Computed values

With HISS, we obtain for Au at the Si site with added H near the interface of a HfO2/SiO2 bilayer on Si0.75Ge0.25(001) strained to match Si (3.0 Å into the Si0.75Ge0.25 from interface 1, the upper (001) face of Si0.75Ge0.25 against SiO2) (remark: one site in one model; not checked against measurements) a passivation energy ΔE_pass w.r.t. molecular H2 at EF − E_VBM = Eg/2 in Si0.75Ge0.25 (< 0 if exothermic) of 0.17 eV.

Calculations on a regular O atom (as a self-trapping site) near the interface of amorphous HfO2 on amorphous InGaZn4O7 (3.7 Å into the amorphous HfO2 from interface 1, at a site bonded to 2 Hf) with DFT-r2SCAN (remark: one site in one model; a metastable level in HSE06; the glass itself may hold the carrier; the same calculation in HSE06 missed its lab check) yield an E(+1/0) − EV, with EV of amorphous InGaZn4O7 of 0.31 eV.

Calculations on a Ga atom (bonded to 5 O at 1.84 to 2.00 Å) in amorphous GaZnO_x (Ga/Zn = 5/1) (defect-free, quenched sample 8) with DFT-r2SCAN (remark: such values missed their lab check; a learned potential made the glass; the sign means little, as η is near 1) yield a ⁷¹Ga C_Q of -9.2 MHz and a quadrupolar asymmetry parameter ηQ of 0.94.

With r2SCAN+rVV10, we obtain for Mg-doped polar orthorhombic (Pca2_1) ZrO2 with Mg on 3.12% of cation sites, compensating vacancies on 1.56% and uncompensated vacancies on 3.12% of the O sites (stress-free, one quasi-random Zr31MgO61 cell, uniform polarization reversal with oxygen crossing the cation planes, through Pbcm) a transition-state cell volume normalized per cation site of 32.79 Å^3 and a calculated Eg (at the transition state) of 1.2 eV.

With r2SCAN+rVV10, we obtain for the etch step (*Si)2(*SiCl)SnCl + Cl(g) → Sn-Cl-Si, with the radical bridging the two atoms whose bond has parted (Cl• breaking the Sn-Si back bond, from the Sn side; Sn in place of the reacting Si atom) on silicon (100)-(2×1) with a single chlorine on each dimer atom (1.18 nm² cell) (remark: not checked against measurements; without the halogen atom's spin-orbit coupling) an energy of adsorption before the reaction step (negative if bound) of -0.37 eV.

Calculations on bond scission in Ta(CH3O)4(NH3)* to give Ta(CH3O)3(NH3)* and CH3O* on the N-terminated ε-TaN(10-11) slab with harmonic transition-state theory on rev-vdW-DF2 (remark: this method missed its lab check on barriers; the barrier may be too low, as DFT didn't follow the whole path) yield a log₁₀ of the forward rate constant kf (s⁻¹) at 200 °C of 9.6, a log₁₀ of the forward rate constant kf (s⁻¹) at 300 °C of 10.2, a log₁₀ of the forward rate constant kf (s⁻¹) at 400 °C of 10.7 and a log10 of the reverse reaction rate per site in s⁻¹ at unit coverages and 300 °C of 4.9.

With DFT-PBEsol, we obtain for diffusion of the interstitial F along the Σ5 (310)[001] symmetric tilt grain boundary in θ-CuAl2 (remark: not checked against measurements) a migration barrier Em, [001] direction of 0.17 eV, a migration barrier Em, [1-30] direction of 1.36 eV, a minimum migration barrier over directions, relative to the bulk value of -0.08 eV and a migration barrier in the easiest direction minus the bulk's, plus the segregation energy of -0.10 eV.

With DFT-HSE06, we obtain for a substitutional iridium impurity (IrGe) in diamond-cubic germanium (in its lowest form at each charge) a relaxation volume ΔV_rel of the 0 charge state of -3.5 Å^3, a (dE_f/dε_∥)_min over orientations, (001) biaxial strain, tension positive, q = 0 of -14 meV/%, a biaxial strain coefficient of the defect formation energy ((001) plane, tensile positive), highest value over all orientations, charge state 0 of 38 meV/%, a lowest slope of formation energy vs. tensile strain among defect orientations, uniaxial stress along [110], charge 0 of -47 meV/% and a rate of change of the formation energy with uniaxial-stress tensile strain along [110], q = 0, highest value over orientations of 33 meV/%.

With HSE06 on r2SCAN geometries, we obtain for an O atom (bonded to 2 In and 1 Ga at 1.88 to 2.13 Å) in amorphous In-Ga oxide (In:Ga = 1:1) (defect-free, quenched sample 7) (remark: such values missed their lab check; a learned potential made the glass) a ¹⁷O QCC (C_Q) of 6.74 MHz.

Calculations on nickel at an interstitial site (Ni(i)) in zincblende aluminum phosphide (neutral, 1e20 defects/cm³, 300 K, relaxation-time approximation) with HSE06 (partly with r2SCAN force constants) + T-matrix and Boltzmann transport (remark: the same calculation in r2SCAN missed its lab check; rough, as an atom is too loosely held to be harmonic) yield a cut-off frequency below which phonon modes account for 50% of the lattice heat conduction of 3.1 THz and a mean free path below which phonons carry 50% of the heat of 140 nm.

Calculations on a shorted FeCAP made of (001)-oriented Pca21 ZrO2 and (111)-oriented, titanium-terminated TiN electrodes (8 cation planes thick, rock-salt TiN strained to fit the film, abrupt single-domain model, polarization counted from cubic fluorite, with 1 O added for each outermost cation at its top interface, polarized away from the top interface, planes counted from the interface that the polarization points away from) with r2SCAN+rVV10 (remark: not checked against measurements) yield a N(EF) in cation plane 7 of 0.074 per eV per cation and a N(EF) in cation plane 8 of 0.23 per eV per cation.

Calculations on an N atom (in C3H10NOSn; bonded to 2 C and Sn, and to Zn of the surface) of the adsorbed product of the step O-SnMe(NMe2)2* + H2O → O-SnMe(NMe2)(OH)* + HNMe2 (earlier: SnMe(NMe2)3 binds at O-H and loses NMe2 as HNMe2) on hydroxylated wurtzite ZnO(0001) with a bridging OH density of 5.6 × 10¹⁴ cm⁻² (coverage 0.92 per nm²) with r2SCAN ΔSCF on r2SCAN+rVV10 geometries (remark: its lab check passed, but had no case like this; the slab has an unscreened polarization field; the slab's own field lowers the top's lines by roughly 0.2 eV against the substrate's; the product may have lower forms) yield a N 1s core ionization energy (relative to the vacuum level of the surface with no adsorbate, calibrated using one experimental peak) of 401.77 eV.

Calculations on a free-standing 0.82 nm diameter [10-10] nanowire of NbSi2 (P6222) (30 atoms per repeat, as Nb10Si20, 300 K, current along the wire) with PBEsol on rescaled r2SCAN geometries (remark: not checked against measurements; its moments gain little, and may vanish with more k-points) yield a conductance in the ballistic limit (Fermi energy shifted by -0.2 eV) of 3.37 G₀, a conductance in the ballistic limit (Fermi energy shifted by -0.1 eV) of 3.11 G₀, a conductance in the ballistic limit (Fermi energy shifted by +0.1 eV) of 2.93 G₀ and a conductance in the ballistic limit (Fermi energy shifted by +0.2 eV) of 2.29 G₀.

With PBEsol on HSE06 geometries, we obtain for a complex of a vanadium atom occupying a silicon lattice site and hydrogen at an interstitial site in 4H-silicon carbide (4H polytype, charge 0, spin 1, on the quasi-cubic site of Si, about Cs symmetry, nucleus: Si with 4 C at 1.84 to 1.93 Å, 2.73 Å from the atom with the most spin, mean of 2 alike) (remark: the isotropic part lacks core polarization) an A_iso(²⁹Si) of -21.7 MHz and an axial component b of the ²⁹Si hyperfine tensor (A∥ = a + 2b) of -0.85 MHz.

With DFT-HSE06, we obtain for a vanadium atom occupying a silicon lattice site in zincblende SiGe (No. 216) (an ordered alloy, charge -1, spin 1, about Td symmetry, nucleus: V with 4 Ge at 2.47 Å, part of the defect and with the most spin) (remark: transition-metal guests' couplings missed their lab check; the orbital term is left out, and may be large) an isotropic part of the ⁵¹V A tensor of -40.3 MHz and a vanadium-51 axial hyperfine parameter b (with A∥ = a + 2b) of 0.00 MHz.

With RPBE, we obtain for a non-defective Hf-O bond near the HfSiO4-on-Si(001) interface (1.4 Å into the amorphous HfSiO4 from interface 1, the upper (001) face of Si against HfSiO4, total charge 0, reaction: Hf-O + H2 → Hf-H + H-O) (remark: one path at one site in one model; not checked against measurements) an energy change from the isolated neutral site and gaseous H2 to the initial state of 0.52 eV, a ΔETS vs. neutral site + H2(g) of 3.19 eV and a formation energy of the final state from the neutral site and gas-phase H2 of 2.96 eV.

With RPBE//r2SCAN+rVV10, we obtain for the reaction AsH3(g) + Cl* → AsH2* + HCl(g) (exchange with a surface group; the molecule's H atom bonds to the surface group's Cl atom, and the rest of the molecule stays on the surface) at a surface In atom on otherwise clean InP(110) surface (a neighbouring P bears H, 1.47 nm² cell) (remark: not checked against measurements) an energy of adsorption before reaction, with negative values for bound states of -0.23 eV, a reaction energy after desorption of the gaseous product, relative to the separated reactants of 0.78 eV, a reaction energy from separated reactants to adsorbed products, before desorption of 0.76 eV and an energy required to desorb the gaseous product of 0.02 eV.

With r2SCAN on HSE06 geometries, we obtain for the iron–lithium complex (Fe(Ga)–Li(i)) in wurtzite gallium nitride (No. 186) (charge 0, spin 2, about Cs symmetry, nucleus: Fe with 4 N at 1.97 to 2.15 Å and 1 Li at 2.33 Å, part of the defect and with the most spin) a Voronoi atomic spin population ρ of 3.523 electrons.

With DFT-r2SCAN, we obtain for an O atom (bonded to 2 In, 1 Ga and 1 Zn; 2.81 Å from the defect) at interstitial H (charge +1; as a hydroxyl; nearest metals Ga at 2.4 Å, Zn at 2.5 Å, In at 2.6 Å, In at 2.8 Å and Zn at 3.4 Å) in amorphous indium gallium zinc oxide with an atomic ratio of In:Ga:Zn = 1:4:1 (remark: not checked against measurements; a learned potential made the glass; without the cell's charged background, about 0.2 eV higher per unit of positive charge; with the core hole its sign may differ) a ΔEB(O 1s, initial state) with respect to the pristine-film O average of 0.32 eV and an initial-state ΔBE(O 1s) vs. the same atom without the defect of 0.29 eV.

With DFT-HSE06, we obtain for In_Si defect near the interface between amorphous SiO2 and the amorphous InGaZnO4 beneath it (2.1 Å into the amorphous SiO2 from interface 1, at a site bonded to 4 O) (remark: one site in one model; this method missed its lab check) an isotropic 17O hyperfine splitting constant of the atom bearing the most spin density, in the 0 charge state of -44.0 MHz.

Calculations on Rh35Ta65 with an amorphous structure (melt-quenched) with DFT-PBEsol (remark: a learned potential made the glass) yield a mass density (ρm) of 15.4 g cm⁻³.

Calculations on Ti on W's site in W (Pm-3n) (the lowest of the inequivalent sites) with PBEsol on r2SCAN geometries (remark: not checked against measurements) yield a heat of solution of Ti from bulk titanium of -0.44 eV.

Calculations on a titanium atom occupying a hafnium lattice site (TiHf) in ferroelectric orthorhombic hafnia (charge +1, spin 1/2, about C1 symmetry, nucleus: Ti with 7 O at 1.89 to 2.26 Å, part of the defect, 2.14 Å from the atom with the most spin) with DD-PBE0 on HSE06 geometries (remark: not checked against measurements; a lower, rearranged state exists; the electron may be partly the host's own) yield a nuclear quadrupole coupling constant CQ of ⁴⁷Ti of 30.5 MHz.

With r2SCAN+rVV10, we obtain for the etch step HCl(g) → Cl (held as an anion, near the surface but with no covalent bond to it) + H (on 1 OH), with the surface's O-H formed, and O-H parted (HCl splitting its H-Cl bond, starting over Al and O) on amorphous Al2O3 with a surface OH concentration of 7.2 × 10¹⁴ cm⁻² (1.11 nm² cell) (remark: not checked against measurements; no saddle was found; one patch of a glass that a learned potential made; the barrier from the intact adsorbed state is unknown; the surface is metastable, as it has a lower form) an ETS − EIS of 0.00 eV.